First-principles data

[r2SCAN meta-GGA] tetragonal LiAl3 (#139): formation energy = -0.07 eV/atom
[r²SCAN+rVV10] rhombohedral KAg3Sn4Si6As12 (#160): volume = 23.6 Å³/atom
[GGA-PBEsol] tetragonal Sr2LaBiAlO4 (#129): bulk modulus = 82 GPa
[r²SCAN+rVV10] (101)-oriented orthorhombic BiAlTe surface (#62): surface energy = 0.52 J/m2
[r2SCAN meta-GGA] rhombohedral Sc3HfTiN5 (#160): net magnetic moment = 0.00 μB/atom
[r²SCAN+rVV10] tetragonal ordered InSb0.5P0.5 (#122): calculated band gap = 0.48 eV
[r2SCAN meta-GGA] monoclinic BaPbAl4O8 (#6): shear modulus = 41 GPa, Young's modulus = 107 GPa
[r²SCAN+U] Sr3WO6 (P21/c): bulk modulus = 117 GPa